First-principles data

Within r2SCAN molecular dynamics, the recoil ejection of HfF from the surface of reconstructed bare monoclinic HfO2(001) with O then replaced by 2 F at 11.4 per nm² (kick along the outward normal to the group HfF as a whole with ligands that it shared with its neighbours, which has 3 Hf-O, 3 Hf-F and 1 F-Hf bonds to the surface and whose Hf lies 1.41 Å below the highest atom, 1.06 nm² cell at 0 K) (remark: not checked against measurements; may be off, as the trajectory didn't conserve energy well; it passes close to another atom; the threshold for a recoil of one of its atoms alone could be quite different) is found to have a threshold recoil energy (at which the Hf leaves as HfF4) of 21.0 eV.